Q: What does HSE give for YInCO (P63mc)?
A: The lowest q = 0 optical phonon frequency ν_opt (minus sign if imaginary) is 61.78 1/cm.